With DFT (r2SCAN), we obtain for nitrogen replacing oxygen (N_{O}) (site 3 of 3) in lutetium pyrogermanate (Lu2Ge2O7) (C2/m, no. 12) (1/21 substitution) a net spin magnetic moment per cell of 1 μB and a maximum local spin moment of 0.655 μB.
With MS1, we obtain for the neutral oxygen interstitial (O_{i}) in Cd5Zn3S7Te (Cm, no. 8) (32-atom supercell, elemental reference states) (remark: doubtful: it includes the strain energy of another functional's geometry) a formation enthalpy of -0.4 eV.
Calculations on BaCaPt2Ga2 (11-20) (P-3m1, no. 164) (4.4 Å thick film) with vdW-DF yield a WF of 2.6 eV.
Calculations on RuCo2Ni2Al5 (Amm2, no. 38) with PET-OMat-S (machine-learned potential) yield a shear modulus (VRH average) of 80.20 GPa, a Hill Young's modulus E_H of 208.1 GPa, a polycrystalline Poisson's ratio ν (Hill average) of 0.297, a longitudinal sound velocity v_l (polycrystalline) of 6.587 km/s, a shear sound speed (polycrystalline) of 3.538 km/s and a θ_D from elastic constants of 510.7 K.
Calculations on NiSnSb (R-3m, no. 166) with DFT (PBEsol) yield a mean density of states in a window of roughly ±0.4 eV centred on E_F of 0.507 states/eV per atom, a shear modulus (VRH average) of 17.32 GPa, a Hill Young's modulus E_H of 49.01 GPa, an elastic tensor component C11 of 118.5 GPa, an elastic tensor component C12 of 79.63 GPa and an elastic tensor component C13 of 90.89 GPa.
With DFT (PBEsol), we obtain for iron replacing silicon (Fe_{Si}) in chalcopyrite magnesium silicon arsenide (I-42d, no. 122) (1/8 substitution) (remark: doubtful: the cell isn't fully relaxed) a net spin magnetic moment per cell of 2 μB and a maximum local spin moment of 1.852 μB.
With r2SCAN+D3(BJ)-ATM, we obtain for Ta10W (001) (C2/m, no. 12) (12.3 Å thick film) (remark: doubtful: it includes the strain energy of another functional's geometry) a surface energy per unit area of 3.2 J/m2.
With HISS, we obtain for Ti2Te (100) (I4/mmm, no. 139) (8.7 Å thick film) (remark: doubtful: it includes the strain energy of another functional's geometry) a surface energy per unit area of 1.4 J/m2.
With DFT (r2SCAN), we obtain for Ca2Ge3O8 (110) (C2/m, no. 12) (15.4 Å thick film) an ionization potential of 7.0 eV.
With DFT (PBEsol), we obtain for Al2V2O7 (C2/c, no. 15) a minimum optical phonon frequency ω_min at the Γ point (imaginary modes negative) of 67.34 cm^-1.
With hybrid DFT (HSE06), we obtain for CoCu3 (11-20) (P-6m2, no. 187) (7.5 Å thick film) (remark: doubtful: it includes the strain energy of another functional's geometry) a surface energy per unit area of 1.6 J/m2.
Calculations on germanium replacing gallium (Ge_{Ga}) (site 2 of 2) in InGa2P3 (P-4m2, no. 115) (1/16 substitution) with DFT (r2SCAN) yield a unit-cell edge length a of 3.969 angstrom, a c lattice constant of 16.81 angstrom, a doped-site bond distance d_avg, averaged over the 4 nearest neighbours of 2.403 angstrom and a relative change in mean atomic volume of 0.312 %.
Calculations on magnesium replacing manganese (Mg_{Mn}) (next to 4 Co and 4 Mn) in Mn2CoAl (F-43m, no. 216) (1/16 substitution) with DFT (PBEsol) (remark: doubtful) yield a substitutional energy of 1.5 eV.
Calculations on Au6Ag5Sn (C2/m) with DFT (PBEsol) yield a mean density of states in a window of roughly ±0.4 eV centred on E_F of 0.288 states/eV per atom.
With hybrid DFT (HSE06), we obtain for IrPtGe4 (I4_1/amd, no. 141) (remark: doubtful: it includes the strain energy of another functional's geometry) a formation energy of -0.4 eV/atom.
Calculations on Te3As4 (R-3m, no. 166) with HSE06+D3(BJ) (remark: doubtful) yield a mean density of states in a window of roughly ±0.4 eV centred on E_F of 0.172 states/eV per atom.